Simulation summary

Task: estimate the optB88-vdW result for the (11-20) surface of PbTe in P63/mmc (13.5 Å film).
Answer: E$_{vac}$ − E$_{CBM}$ 4.12 eV
As measured, PbTe (phase not stated) has an electron affinity of 4.6 eV (77 K).

Q: What does HSE give for a two-dimensional structure of Pb$_{5}$SnSe$_{6}$ in Amm2, orthorhombic (1-layer slab) (remark: doubtful)?
A: The E$_{vac}$ − E$_{CBM}$ is 2.86 eV.

Q: What does GGA-PBEsol give for neutral Pb$_{\mathrm{Ge}}$ in a sheet of PbGe$_{2}$Br$_{6}$ (27 atoms/cell)?
A: The E$_{vac}$ − E$_{CBM}$ is 4.19 eV.

Q: What does HSEsol give for the (010) surface of CsRbTlSb in Imm2 (6.2 Å film)?
A: The E$_{vac}$ − E$_{CBM}$ is 0.99 eV.

Task: estimate the HSE result for a (100) slab of Li$_{2}$AgAsS$_{4}$ in I$\bar{4}$2m, tetragonal (13.9 Å thin film).
Answer: E$_{vac}$ − E$_{CBM}$ 4.44 eV

Task: estimate the r²SCAN result for a (11$\bar{2}$0) slab of SnGe$_{3}$C$_{2}$ in P3m1, trigonal (3.6 Å thin film).
Answer: E$_{vac}$ − E$_{CBM}$ 4.52 eV

Q: What does r2SCAN+rVV10+SOC give for the (11-20) surface of MgZn4S4Te in R3m (7.9 Å film)?
A: The E$_{vac}$ − E$_{CBM}$ is 3.30 eV.

Task: estimate the HSE result for a (010) slab of In$_{3}$AsS$_{3}$ in Cm, monoclinic (6.1 Å thin film).
Answer: E$_{vac}$ − E$_{CBM}$ 4.25 eV

Task: estimate the HSEsol+SOC result for a (110) slab of ThNiPb in F$\bar{4}$3m, cubic (9.3 Å thin film).
Answer: E$_{vac}$ − E$_{CBM}$ 3.35 eV

Task: estimate the r²SCAN result for a (010) slab of Ga$_{2}$Al$_{2}$AsSb$_{3}$ in Cm, monoclinic (4.3 Å thin film).
Answer: E$_{vac}$ − E$_{CBM}$ 3.67 eV

Q: What does BEEF-vdW give for a two-dimensional structure of ScSbSe$_{3}$ in P2$_{1}$/m, monoclinic (2-layer-thick film)?
A: The E$_{vac}$ − E$_{CBM}$ is 4.86 eV.

Task: estimate the HSE result for a (100) slab of MgGa$_{2}$SiN$_{4}$ in I$\bar{4}$2m, tetragonal (6.8 Å thin film).
Answer: E$_{vac}$ − E$_{CBM}$ 5.81 eV

Task: estimate the HSE result for a (100) slab of GaAl$_{4}$N$_{5}$ in I$\bar{4}$, tetragonal (7.0 Å thin film).
Answer: E$_{vac}$ − E$_{CBM}$ 4.85 eV

Q: What does r²SCAN give for a (001) slab of KLiCu$_{2}$Br$_{4}$ in I222, orthorhombic (4.2 Å thin film)?
A: The E$_{vac}$ − E$_{CBM}$ is 2.41 eV.

Q: What does HSE03 give for a (100) slab of Cd$_{2}$OSe in Pnma, orthorhombic (9.0 Å thin film)?
A: The E$_{vac}$ − E$_{CBM}$ is 4.45 eV.

Q: What does GGA-PBEsol give for a (100) film of MgBiS2Br (about 13 Å thick (on the ordered crystal's own axes))?
A: The E$_{vac}$ − E$_{CBM}$ is 3.98 eV.

Q: What does HSE give for a (11$\bar{2}$0) slab of FrRuF$_{6}$ in R$\bar{3}$m, rhombohedral (4.1 Å thin film)?
A: The E$_{vac}$ − E$_{CBM}$ is 5.42 eV.

Q: What does AM05 give for a (11$\bar{2}$0) slab of PbCdSTe in R3m, rhombohedral (8.4 Å thin film)?
A: The E$_{vac}$ − E$_{CBM}$ is 3.59 eV.

Q: What does AM05 give for a (11$\bar{2}$0) slab of GaBN$_{2}$ in P3m1, trigonal (7.2 Å thin film)?
A: The E$_{vac}$ − E$_{CBM}$ is 2.96 eV.

Q: What does r2SCAN+D3(BJ)-ATM give for the (10-11) surface of Hf2CN4 in P-3m1 (8.5 Å film)?
A: The E$_{vac}$ − E$_{CBM}$ is 2.60 eV.

Task: estimate the r2SCAN+D3(BJ) result for a two-dimensional structure of TaWReS$_{6}$ in Cm, monoclinic (1-layer slab).
Answer: E$_{vac}$ − E$_{CBM}$ 4.50 eV

Task: estimate the HSE result for the (010) surface of Sr2CdTeO6 in C2/m (11.5 Å film).
Answer: E$_{vac}$ − E$_{CBM}$ 4.14 eV

Task: estimate the BEEF-vdW result for a thin film exposing the (0001) face of Mg$_{3}$Bi$_{2}$ (t ≈ 14 Å, outermost Bi atoms replaced with As).
Answer: E$_{vac}$ − E$_{CBM}$ 5.13 eV

Q: What does r²SCAN give for a (100) slab of SrInAlTe$_{4}$ in P4/nbm, tetragonal (4.1 Å thin film)?
A: The E$_{vac}$ − E$_{CBM}$ is 3.65 eV.

Task: estimate the r²SCAN result for a (100) slab of La$_{2}$FeAlO$_{6}$ in I4/m, tetragonal (10.8 Å thin film) (remark: not the ground state).
Answer: E$_{vac}$ − E$_{CBM}$ 4.02 eV

Q: What does r²SCAN give for a (100) slab of Rb$_{3}$AuSn$_{4}$ in Pmmn, orthorhombic (10.6 Å thin film)?
A: The E$_{vac}$ − E$_{CBM}$ is 2.86 eV.

Q: What does HSEsol+SOC give for a (10$\bar{1}$0) slab of RbAgF$_{2}$ in R$\bar{3}$m, rhombohedral (11.8 Å thin film)?
A: The E$_{vac}$ − E$_{CBM}$ is 2.68 eV.

Q: What does HSE06+D3(BJ) give for a sheet of Ta2W3S8Se2 in Cm (1 layer)?
A: The E$_{vac}$ − E$_{CBM}$ is 5.48 eV.

Task: estimate the optB86b-vdW result for a thin film exposing the (001) face of GeTe$_{2}$ (t ≈ 12 Å, outermost Te atoms replaced with Se).
Answer: E$_{vac}$ − E$_{CBM}$ 4.95 eV

Q: What does SCAN+rVV10 give for a two-dimensional structure of Bi$_{2}$Sb$_{2}$Ga$_{2}$Te$_{9}$?
A: The E$_{vac}$ − E$_{CBM}$ is 4.34 eV.

Task: estimate the r2SCAN+D3(BJ) result for the (001) surface of Ba2Si in Pnma (14.9 Å film).
Answer: E$_{vac}$ − E$_{CBM}$ 1.78 eV

Q: What does HSE give for a (100) slab of Al$_{4}$PAs$_{2}$Sb in I$\bar{4}$2m, tetragonal (14.4 Å thin film)?
A: The E$_{vac}$ − E$_{CBM}$ is 4.50 eV.